Simulation summary

We ran transition-state theory on optB88-vdW//r²SCAN+rVV10 (no better than guessing on published processes) on the initial uptake of HfCl4 after the inhibitor hexafluoroacetylacetone (enol) (100 Pa; a layer with a one-molecule gap in each cell wherever it stays) on clean (110) surface of tungsten in comparison with amorphous SiO2 bearing 4.1 OH per square nanometer (10 Pa precursor partial pressure) (remark: r2SCAN+rVV10 missed its lab check on sticking probabilities; first steps on ideal surfaces, not a film's selectivity; one patch of a glass that a learned potential made; the slab has a lower form; this approach missed its lab check on selectivity; uptake on W(110) may be too high) and found that its log10 uptake rate on W(110) minus log10 uptake rate on SiO2 at 150 °C is 0.0, its log10 uptake rate on W(110) minus log10 uptake rate on SiO2 at 250 °C is 0.0 and its log10 uptake rate on W(110) minus log10 uptake rate on SiO2 at 350 °C is -0.4.